Simulation summary

ScTaFeCo (F-43m) | r2SCAN | reflectivity for light of wavelength 450 nm 53 % | reflectivity for light of wavelength 550 nm 54 % | reflectivity for light of wavelength 633 nm 54 % | reflectivity for light of wavelength 650 nm 54 %
Fe2Al (I41/amd) | r2SCAN | reflectivity for light of wavelength 450 nm 50 % | reflectivity for light of wavelength 550 nm 54 % | reflectivity for light of wavelength 633 nm 60 % | reflectivity for light of wavelength 650 nm 61 %
La6N3SeS2 (C2/m) | r2SCAN | reflectivity for light of wavelength 450 nm 21 % | reflectivity for light of wavelength 550 nm 10 % | reflectivity for light of wavelength 633 nm 6 % | reflectivity for light of wavelength 650 nm 9 %
GdScSi (I4/mmm) | r2SCAN | reflectivity for light of wavelength 450 nm 43 % | reflectivity for light of wavelength 550 nm 49 % | reflectivity for light of wavelength 633 nm 50 % | reflectivity for light of wavelength 650 nm 50 %
Hf4NiN2 (Cmcm) | r2SCAN | reflectivity for light of wavelength 450 nm 41 % | reflectivity for light of wavelength 550 nm 43 % | reflectivity for light of wavelength 633 nm 45 % | reflectivity for light of wavelength 650 nm 46 %
La2Ru3 (Cmce) | r2SCAN | reflectivity for light of wavelength 450 nm 60 % | reflectivity for light of wavelength 550 nm 60 % | reflectivity for light of wavelength 633 nm 58 % | reflectivity for light of wavelength 650 nm 59 %
LaY3Al8 (R3m) | r2SCAN | reflectivity for light of wavelength 450 nm 56 % | reflectivity for light of wavelength 550 nm 62 % | reflectivity for light of wavelength 633 nm 62 % | reflectivity for light of wavelength 650 nm 62 %
SrPt2Zn2 (I4/mmm) | r2SCAN | reflectivity for light of wavelength 450 nm 52 % | reflectivity for light of wavelength 550 nm 65 % | reflectivity for light of wavelength 633 nm 73 % | reflectivity for light of wavelength 650 nm 74 %
Ir5CuGa4 (P4/mmm) | r2SCAN | reflectivity for light of wavelength 450 nm 46 % | reflectivity for light of wavelength 550 nm 48 % | reflectivity for light of wavelength 633 nm 51 % | reflectivity for light of wavelength 650 nm 52 %
Pd7ZnP2 (I4/mmm) | r2SCAN | reflectivity for light of wavelength 450 nm 50 % | reflectivity for light of wavelength 550 nm 55 % | reflectivity for light of wavelength 633 nm 61 % | reflectivity for light of wavelength 650 nm 62 %
LuAuGe (P63mc) | r2SCAN | reflectivity for light of wavelength 450 nm 61 % | reflectivity for light of wavelength 550 nm 55 % | reflectivity for light of wavelength 633 nm 52 % | reflectivity for light of wavelength 650 nm 51 %
LaRhPdSnSb (P4/nmm) | r2SCAN | reflectivity for light of wavelength 450 nm 38 % | reflectivity for light of wavelength 550 nm 40 % | reflectivity for light of wavelength 633 nm 43 % | reflectivity for light of wavelength 650 nm 45 %
Ca2Ag5Zn2Al (P4/mbm) | r2SCAN | reflectivity for light of wavelength 450 nm 72 % | reflectivity for light of wavelength 550 nm 80 % | reflectivity for light of wavelength 633 nm 83 % | reflectivity for light of wavelength 650 nm 83 %
MnNi3 (P63/mmc) | r2SCAN | reflectivity for light of wavelength 450 nm 57 % | reflectivity for light of wavelength 550 nm 59 % | reflectivity for light of wavelength 633 nm 59 % | reflectivity for light of wavelength 650 nm 59 %
Ti6Zn5Al (Cmmm) | r2SCAN | reflectivity for light of wavelength 450 nm 54 % | reflectivity for light of wavelength 550 nm 54 % | reflectivity for light of wavelength 633 nm 57 % | reflectivity for light of wavelength 650 nm 58 %
Zr2Pd3Zn2 (C2/m) | r2SCAN | reflectivity for light of wavelength 450 nm 48 % | reflectivity for light of wavelength 550 nm 49 % | reflectivity for light of wavelength 633 nm 51 % | reflectivity for light of wavelength 650 nm 52 %